Calculated properties

Hg on Ga's site in InGaZnO4 (P2/m) (Ga and Zn ordered in rows, charge 0, spin 1/2, about Cs symmetry, nucleus: O with 1 Ga at 1.85 Å, 2 Zn at 1.95 to 2.18 Å and 1 Hg at 2.21 Å, 2.88 Å from the atom with the most spin, mean of 2 alike) was studied in HSE, where its isotropic hyperfine interaction with the oxygen-17 nucleus equals -17.3 MHz, its A<sub>dip</sub>(¹⁷O) (A∥ = A<sub>iso</sub> + 2A_dip) equals -17.6 MHz, its C<sub>Q</sub>(¹⁷O) equals 4.15 MHz, its quadrupole asymmetry parameter equals 0.51, its site spin magnetisation (Voronoi-cell integration) equals 0.099 electrons and its l = 0 projected spin population in the atom's PAW sphere equals 0.003 electrons.

Al on Hf's site next to a vacancy of O in monoclinic HfO2 (P21/c) (charge +2, spin 1/2, on the O site with 3 Hf at a mean 2.08 Å, about C1 symmetry, nucleus: O with 3 Hf at 2.02 to 2.21 Å, 2.56 Å from the atom with the most spin) was studied in HSE, where its isotropic hyperfine interaction with the oxygen-17 nucleus equals -15.3 MHz, its A<sub>dip</sub>(¹⁷O) (A∥ = A<sub>iso</sub> + 2A_dip) equals -9.41 MHz, its C<sub>Q</sub>(¹⁷O) equals -1.21 MHz, its quadrupole asymmetry parameter equals 0.89, its site spin magnetisation (Voronoi-cell integration) equals 0.052 electrons and its l = 0 projected spin population in the atom's PAW sphere equals 0.002 electrons.

Within r2SCAN on HSE06 geometries, the vacancy-C pair (VAl–CAl) in α-Al<sub>2</sub>O<sub>3</sub> (R-3c) (charge +2, spin 2, about C1 symmetry, nucleus: O with 4 Al at 1.86 to 2.06 Å, 2.41 Å from the atom with the most spin) (remark: the ground state is unsure; in a test radical the isotropic part was over 25% off the all-electron value) is found to have an isotropic hyperfine interaction with the oxygen-17 nucleus of -8.32 MHz and an A<sub>dip</sub>(¹⁷O) (A∥ = A<sub>iso</sub> + 2A_dip) of -7.56 MHz.

Within PBEsol on HSE06 geometries, the vacancy-Mg pair (VO–MgGa) in beta-Ga<sub>2</sub>O<sub>3</sub> (C2/m) (charge 0, spin 1/2, on the O site with 3 Ga at a mean 1.91 Å and the Ga site with 6 O at a mean 2.00 Å, about C1 symmetry, nucleus: O with 3 Ga at 1.88 to 2.04 Å and 1 Mg at 2.11 Å, 4.26 Å from the atom with the most spin) (remark: this charge is never the stable one) is found to have an isotropic hyperfine interaction with the oxygen-17 nucleus of -20.1 MHz, an A<sub>dip</sub>(¹⁷O) (A∥ = A<sub>iso</sub> + 2A_dip) of -1.23 MHz, a C<sub>Q</sub>(¹⁷O) of -3.58 MHz and a site spin magnetisation (Voronoi-cell integration) of 0.012 electrons.